First-principles data

## Hf2SnSSe5 in P3m1, No. 156, Al_Sn, 1 of 4 replaced
SOGGA results
remark: doubtful: the moment doesn't fit the electron count, so bands are partly filled on this k-mesh
calculated largest spacing between adjacent energy levels near the Fermi level: 0.237 eV
calculated energy separation between the highest filled and lowest empty states: 0.000 eV

## ordered Ta0.5Nb0.5O2 in I4_1, No. 80
DD-r2SCANH+SOC results
calculated largest spacing between adjacent energy levels near the Fermi level: 2.017 eV
calculated energy separation between the highest filled and lowest empty states: 1.156 eV

## Hg2OCl in P-1, No. 2, F_O, 1 of 8 replaced
HSE06 results
calculated largest spacing between adjacent energy levels near the Fermi level: 2.396 eV
calculated energy separation between the highest filled and lowest empty states: 0.000 eV

## In5Al3PSb7 in Pm, No. 6, Bi_Sb (site 4 of 7), 1 of 14 replaced
HSE06 results
calculated largest spacing between adjacent energy levels near the Fermi level: 0.439 eV
calculated energy separation between the highest filled and lowest empty states: 0.439 eV

## Sr3Lu4O9 in R3, No. 146
WC results
calculated largest spacing between adjacent energy levels near the Fermi level: 3.286 eV
calculated energy separation between the highest filled and lowest empty states: 3.286 eV

## LiBC₄N₄ in P-43m, #215, Zn-for-B substitution, 1 out of 4
DD-r2SCANH results
remark: doubtful: the run may have ended in a false, metastable or unconverged electronic or spin state
calculated largest spacing between adjacent energy levels near the Fermi level: 8.440 eV
calculated energy separation between the highest filled and lowest empty states: 0.000 eV

## SrCu2B2O6 in I4/mcm, No. 140
r²SCAN results
remark: not the ground state; doubtful
calculated largest spacing between adjacent energy levels near the Fermi level: 1.083 eV

## ordered Ge0.75Si0.25C in P-6m2, No. 187
optB88-vdW results
calculated largest spacing between adjacent energy levels near the Fermi level: 1.546 eV
calculated energy separation between the highest filled and lowest empty states: 1.546 eV